Simulation summary

[HISS] O-site vacancy in an amorphous InGaZnO4 model cooled at 3 K/ps, 168-atom sample no. 7, Fermi level at the conduction band minimum, against ½O2 (remark: a learned potential made the glass; not checked against measurements): ΔEf(min) + ΔEm(long-range) for charge state +2 = 5.10 eV
[r2SCAN ΔSCF on r2SCAN+rVV10 geometries] α-cristobalite SiO2(101) slab with single (Q3) silanols at a coverage of 4.9 nm⁻², O atom (in C5H13OSi; bonded to C and Si; accepting 2 H bonds from O) of the adsorbed product of the step O-SiMe2(NMe2)* + iPrOH → O-SiMe2(OiPr)* + HNMe2 (earlier: SiMe2(NMe2)2 binds at O-H and loses NMe2 as HNMe2), coverage 0.61 per nm² (remark: not checked against measurements; the product may have lower forms): core-level O 1s binding-energy shift (relative to O bonded to H and C in gaseous iPrOH) = -0.40 eV, initial-state part of the O 1s shift (relative to O bonded to H and C in gaseous iPrOH) = 1.30 eV, final-state (screening) part of the O 1s shift (relative to O bonded to H and C in gaseous iPrOH) = -1.70 eV
[r2SCAN meta-GGA] Si(111):H (1 H per top Si) + 2.6 HCl/nm², recoil ejection of H from the surface, kick along the outward normal to the H atom, which has 1 H-Si bond to the surface and lies 0.70 Å below the highest atom, 1.15 nm² cell at 0 K (remark: Bader's method divides the host's own bonds unreliably): pre-recoil average Bader net charge of the silicon atoms bonded to it = 1.36 e
[PBEsol ΔSCF on r2SCAN geometries] 4H-SiC, B dopant on a Si site neighboring a C-site vacancy (B_{Si}–V_{C}), 4H polytype, charge +1, on the C site with 4 Si at 1.88 to 1.90 Å and the Si site with 4 C at 1.89 to 1.90 Å, atom: Si with 3 C at 1.86 to 1.87 Å, 1.9 Å from the defect (remark: such values missed their lab check; the frozen core may make Si's shifts 10 to 20% too large): Si 2p XPS chemical shift vs. the equivalent site in the defect-free crystal = 0.49 eV, Si 2p BE shift referenced to the mean over Si sites in the pristine host = 0.47 eV
[HSE06 on r2SCAN geometries] BAs (F-43m, No. 216), Na interstitial at the (111) coherent twin boundary, a rotation twin, charge +1 (remark: not checked against measurements): minimum segregation energy over sites in the planar fault, for the side of the polar fault on which the defect has the lower energy, negative if bound to the fault = -0.679 eV
[ωB97M-V//ωB97X-D3(BJ)] gas-phase bond fission of ReBr3 yielding ReBr2 + Br (remark: not checked against measurements): 0 K bond dissociation energy = 2.66 eV
[GGA-PBEsol] diamond (C), Ca substitutional (Ca_{C}), charge -2 (remark: from a small supercell, whose images affect the defect strongly): on-site IFC of Ca (isotropic) = 27.8 eV/Å²
[r2SCAN meta-GGA] amorphous InGaZnO_x (In/Ga/Zn molar ratio 2/3/1), O atom (bonded to 2 Ga and 1 Zn; to 1 In, 2 Ga and 1 Zn without the defect; 3.46 Å from the defect) at interstitial H (charge -1; as a hydroxyl; nearest metals Zn at 2.5 Å, Ga at 2.5 Å, Ga at 2.6 Å, Ga at 2.8 Å and Ga at 3.2 Å) (remark: not checked against measurements; a learned potential made the glass; metals trap two of the electrons, and in HSE06 such forms are almost never as stable as charge +1; without the cell's charged background, about 0.2 eV higher per unit of positive charge; with the core hole its sign may differ): initial-state O 1s binding energy relative to the average for oxygen in the defect-free film = -0.04 eV, initial-state chemical shift of the O 1s XPS binding energy from the same atom's defect-free value = -0.13 eV
[DFT-LDA] wurtzite Al0.75Sc0.25N with Y on 8.33% of the cation sites, (0001) film at -3% biaxial strain, one quasi-random Al32Sc12Y4N48 cell, uniform polarization reversal through the layered hexagonal structure (remark: not checked against measurements): relative energy of the reversed state (initial state = 0, dopants not redistributed) = 13.4 meV per formula unit
[transition-state theory on optB88-vdW//r2SCAN+rVV10] a-Al2O3 with a surface OH coverage of 7.2 per nm², tricarbonyl(cycloheptatriene)molybdenum adsorbed on a full inhibitor layer of bis(dimethylamino)dimethylsilane (bound by SiMe2(NMe2)2 + H* → SiC4H12N* + C2H7N; 1.8 per nm²), 1.11 nm² cell, gas at 10 Pa (remark: not checked against measurements; one patch of a glass that a learned potential made; the slab has a lower form; with estimated vibrations): log10 of the fractional coverage of physisorbed or chemisorbed intact molecules in equilibrium with the gas at 250 °C, not counting reactions = -6.6
[r2SCAN+rVV10] freestanding (101)-oriented Hf0.5Zr0.5O2 thin film 8 cation layers thick, cut from the ferroelectric orthorhombic Pca2_1 phase, polar axis c, Hf and Zr in alternate planes, with 1 H2O taken up on each face per 37 Å² cell (remark: the same calculation in HSE06 missed its lab check; it may have no barrier to the lower form; sensitive to the arrangement of H; only metastable; the k-mesh can miss a band edge): ionisation energy from the bulk band edge (polarisation's positive face) = 5.98 eV, ionization energy from the bulk VBM at the negative polar surface = 7.88 eV
[one-shot HSE06 on r2SCAN+rVV10 orbitals and geometries] a free-standing (111) film of 5 cation layers cut from cubic (Fm-3m) HfO2, in-plane lattice relaxed, with areas as cut, bare, held to its symmetry (remark: not checked against measurements; keeps its phase only while its symmetry is held; the k-mesh can miss a band edge): ionisation potential averaged over the two faces = 8.18 eV, electron affinity averaged over both surfaces = 2.44 eV, theoretical bandgap energy (counting any surface states) = 5.7 eV
[transition-state theory on optB88-vdW//r2SCAN+rVV10] amorphous Si3N4 with 4.3 NH2 and 4.3 NH per 100 Å² of surface, H2 adsorbed on a full inhibitor layer of acetic acid (bound by AcOH + NH2* → C2H3O2* + NH3; 4.3 per nm²), 1.16 nm² cell (remark: r2SCAN+rVV10 missed its lab check on layers' densities and losses; one patch of a glass that a learned potential made; the slab has a lower form): kB T² d ln k_des/dT for molecular desorption at 250 °C = 0.04 eV, log10[k_des,mol (s⁻¹)] at 150 °C = 12.2, log10[k_des,mol (s⁻¹)] at 250 °C = 12.3, log10[k_des,mol (s⁻¹)] at 350 °C = 12.3, log10[k_des,mol (s⁻¹)] at 450 °C = 12.3
[scalar-relativistic CCSD(T)] two-atom system of uncharged Pd and La in free space, lowest electronic state found, spin-unrestricted (remark: unlike r2SCAN's): difference between the numbers of majority- and minority-spin electrons at 0.7 Å = 5
[optB88-vdW//rev-vdW-DF2] the reaction HCl* → Cl* + H* on Mo(110) precovered with 10.7 O per nm², 1.12 nm² cell (remark: not checked against measurements; an adsorbed state may be short-lived; the layer rearranges into a lower form than its reference; the layer has a lower arrangement that the search missed): ΔE of reaction with adsorbates at infinite separation = -1.63 eV
[PBE0-D3(BJ)] gas-phase reaction Sn(nPr)Cl3 → SnHCl3 + propene: size of the imaginary frequency along the reaction coordinate at the transition state = 888 1/cm, C-H distance of the breaking bond at the TS = 1.802 angstrom, Sn-C distance of the breaking bond at the TS = 2.234 angstrom, dTS(Sn-H), forming bond = 1.829 angstrom
[r2SCAN meta-GGA] the (101)[010] symmetric tilt grain boundary in C11b WSi2, pulled along its normal at 0 K with the lateral lattice held, 24-site bicrystal 3.2 Å across at its narrowest with boundaries 12 Å apart, 450 eV cutoff, strain counted from the clean bicrystal's length, tension positive: σn at ε = 15.75% = 41.2 GPa
[r2SCAN with semicore states] amorphous In-Ga-Zn oxide (In:Ga:Zn = 5:1:6), O atom (bonded to 1 In and 3 Zn at 1.93 to 2.17 Å), defect-free, quenched sample 3 (remark: such values missed their lab check; a learned potential made the glass): ¹⁷O quadrupole coupling constant (C_Q) = -2.05 MHz
[ωB97M-V//ωB97X-D3(BJ)] ligand-exchange pathway from Ga(CH3)3 + Al(C2H5)3 to Ga(C2H5)(CH3)2 + Al(C2H5)2(CH3) in the gas phase (remark: not checked against measurements): 298 K reaction enthalpy = -3.6 kJ/mol, Gibbs free energy change for the reaction at 100 °C and 1 bar = -12.1 kJ/mol, Gibbs free energy change for the reaction at 200 °C and 1 bar = -14.6 kJ/mol, Gibbs free energy change for the reaction at 300 °C and 1 bar = -17.0 kJ/mol, Gibbs free energy change for the reaction at 400 °C and 1 bar = -19.5 kJ/mol
[scalar-relativistic ωB97M-V] an isolated pair of neutral Ti and Ir atoms, lowest electronic state found, relative to the separate atoms (remark: not checked against measurements): interaction potential at an internuclear distance of 0.3 Å = 9491.6 eV, interaction potential at an internuclear distance of 0.35 Å = 6347.0 eV, interaction potential at an internuclear distance of 0.4 Å = 4341.0 eV, interaction potential at an internuclear distance of 0.45 Å = 3042.5 eV, interaction potential at an internuclear distance of 0.5 Å = 2190.4 eV, interaction potential at an internuclear distance of 0.6 Å = 1206.3 eV
[RPBE//rev-vdW-DF2] the reaction Ru(cymene)(tmm)* → Ru(cymene)* + tmm* on Ru(0001) precovered with 10.1 H per nm², 1.59 nm² cell, cymene: p-cymene, tmm: trimethylenemethane (remark: the search may have missed a lower arrangement of the layer; the path may rise further; only an estimate, as no saddle converged; the reactant is unbound in this method, so this means little; the top lies below the separated reactants or products): activation energy from the adsorbed reactant = -0.93 eV
[PBEsol ΔSCF on r2SCAN+rVV10 geometries] clean RuAl(110) surface, O atom (bonded to 2 H, and to Ru of the surface) of intact adsorbed H2O, coverage 1.00 per nm² (remark: not checked against measurements): shift in O 1s core ionisation energy (binding energy plus adsorbate-free surface work function) relative to oxygen attached to 2 H in H2O gas = -1.64 eV
[ωB97M-V/SMD//B3LYP-D4 with 12 explicit outer waters] reaction [Fe(H2O)6]³⁺ + CH3S⁻ ⇌ [Fe(CH3S)(H2O)5]²⁺ + H2O in aqueous solution, ligand, in any protonation state: methanethiolate (remark: this method missed its lab check; the method's mean absolute error on like measurements is 1.8 log units; a structure keeps a stray imaginary mode; a ligand is largely a radical, so the oxidation state is only formal): log10 of the complex formation constant at 25 °C = 9.8, standard molar Gibbs energy of reaction at 25 °C = -55.8 kJ/mol
[r2SCAN meta-GGA] Ir_W substitutional defect in amorphous W39Si23N38, mean over sites (remark: not checked against measurements; a learned potential made the glass): substitution energy relative to bulk Ir and bulk W = -0.20 eV
[DFT-LDA] wurtzite Ga0.75Sc0.25N containing 8.33 at.% lanthanum relative to total cations, stress-free, one quasi-random Ga32Sc12La4N48 cell, uniform polarization reversal through the layered hexagonal structure (remark: the same calculation in r2SCAN+rVV10 missed its lab check; real films switch at far lower fields): intrinsic coercive field from the maximum slope of the switching path, forward = 22.7 MV/cm, intrinsic switching field from the maximum slope of the energy path, backward = 22.8 MV/cm
[PBEsol + non-self-consistent spin-orbit coupling on rescaled r2SCAN geometries] Au (Fm-3m, No. 225), freestanding 0.73-nm-thick (110)-oriented thin film, 5 atomic layers, 300 K, current along [1-10] (remark: not checked against measurements): ballistic-limit G/W = 9.29 G₀/nm, Sharvin conductance per unit area = 0.997 ×10¹⁵ S/m², ratio of ballistic conductance per cross-sectional area to that of the bulk = 1.09, conductivity relative to bulk at the same constant relaxation time = 1.01
[r2SCAN meta-GGA] Al3Ti (I4/mmm, No. 139), Al-site vacancy (V_{Al}), D022 structure (remark: not checked against measurements): activation volume of migration in the basal plane = 0.6 Å3, Vineyard attempt frequency in the basal plane = 20 THz, magnitude of the imaginary frequency at the saddle point for basal-plane migration = 3.3 THz
[PBE0-D3(BJ)//ωB97X-D3(BJ)] intermediate of the gas-phase ligand exchange Cu(acac)2 + AlH3 → CuH(acac) + AlH2(acac), doublet, with both the old and the new bonds; acac: acetylacetonate (remark: not checked against measurements): 298 K enthalpy referenced to the isolated reactants = -126.4 kJ/mol
[r2SCAN meta-GGA] Mn substituting for Cu at the metastable form of the Σ5 (310)[001] symmetric tilt grain boundary in θ-CuAl2, substituting on the most open Cu site, one solute atom per 0.91 nm² (remark: not checked against measurements): ΔE_seg from a substitutional site in bulk CuAl2 (negative = attractive) = -0.11 eV
[LAK] Li2AgAl (F-43m, No. 216), r2SCAN structure: specific Sharvin conductance, (001) plane = 0.851 ×10¹⁵ S/m², specific Sharvin conductance, (110) plane = 0.830 ×10¹⁵ S/m², specific Sharvin conductance, (111) plane = 0.860 ×10¹⁵ S/m²
[HSE06 on r2SCAN+rVV10 geometries] wurtzite AlN containing 33.3 at.% indium relative to total cations, (0001) film at -2% biaxial strain, one quasi-random Al32In16N48 cell, lowest unconstrained path found for polarization reversal in 48 formula units (remark: not checked against measurements): energy barrier for polarization reversal = 91.9 meV per formula unit
[optB88-vdW//rev-vdW-DF2] the reaction CNH2* → NH2* + C* on Si-terminated CoSi2(111) (remark: the same calculation in rev-vdW-DF2 missed its lab check): activation energy from the adsorbed reactant = 1.51 eV